Simulation summary

According to PBEsol, Ta7Rh6 (R-3m) has a density of states within about 0.4 eV of the Fermi level of 0.839 states/eV per atom.

According to TASK, TaW3S3Se5 (P3m1) has a density of states within about 0.4 eV of the Fermi level of 0.181 states/eV per atom.

According to r²SCAN+D3(BJ)+SOC, La4Y2Ge3Se3 (Cm) has a density of states within about 0.4 eV of the Fermi level of 0.308 states/eV per atom.

At the WC level, TaNbO4 (Pmn21) shows a density of states within about 0.4 eV of the Fermi level of 0.440 states/eV per atom.

At the revTPSS level, Au2Pd9Mn (P4/mmm) shows a density of states within about 0.4 eV of the Fermi level of 1.051 states/eV per atom, a spin polarisation near the Fermi level of -0.34 % and a largest spin moment on one atom of 3.963 μB.

According to r2SCAN, AlTiO3 (Pnma) has a density of states within about 0.4 eV of the Fermi level of 0.225 states/eV per atom, a spin polarisation near the Fermi level of 99.94 % and a largest spin moment on one atom of 0.923 μB.

At the PBEsol level, ordered Si1.5Sn0.5C (P3m1) (8 GPa) shows a density of states within about 0.4 eV of the Fermi level of 0.169 states/eV per atom.

At the vdW-DF-cx level, NbTeSe (P-3m1) shows a density of states within about 0.4 eV of the Fermi level of 0.611 states/eV per atom.

At the r²SCAN+D3(BJ) level, Sc2Cu2YTe2O4 (I4/mmm) shows a density of states within about 0.4 eV of the Fermi level of 0.138 states/eV per atom.

According to r2SCAN, CuCoRuTi3 (I4/mmm) has a density of states within about 0.4 eV of the Fermi level of 0.760 states/eV per atom, a spin polarisation near the Fermi level of 20.04 % and a largest spin moment on one atom of 1.419 μB.

According to PBEsol, PtNiTa (C2/m) (+3% (001) biaxial strain, out-of-plane dimension fixed) has a density of states within about 0.4 eV of the Fermi level of 0.536 states/eV per atom, an energy relative to the unstrained cell of 44.29 meV/atom and a mean in-plane stress, positive in tension of 15.03 GPa.

According to PBEsol, Ga3Ru8V4Si (Pmmm) (-3% strain applied along the [010] axis) has a density of states within about 0.4 eV of the Fermi level of 0.554 states/eV per atom, an energy relative to the unstrained cell of 12.35 meV/atom and a uniaxial stress, positive in tension of -10.04 GPa.

At the LDA level, CrMo2WC4 (Pmm2) (Pmm2 chemical order, 67% hetero-pairs) shows a density of states within about 0.4 eV of the Fermi level of 0.263 states/eV per atom.

At the mBEEF level, NiCuPt10 (P2/m) shows a density of states within about 0.4 eV of the Fermi level of 0.952 states/eV per atom, a spin polarisation near the Fermi level of -5.58 % and a largest spin moment on one atom of 1.134 μB.

At the r²SCAN-L level, ordered ZrIn0.5Al0.25Ga0.25 (Cmmm) ((001)-plane biaxial strain: -1%) (remark: doubtful: the average over energy may be far from the value at the Fermi level itself, and can even change the other way) shows a density of states within about 0.4 eV of the Fermi level of 0.648 states/eV per atom.

At the LDA+SOC level, Co6Hf3B3Si2Ge (Fmm2) ((001)-plane biaxial strain: -2.25%) shows a density of states within about 0.4 eV of the Fermi level of 0.526 states/eV per atom, an energy relative to the unstrained cell of 15.54 meV/atom and a mean in-plane stress, positive in tension of -10.23 GPa.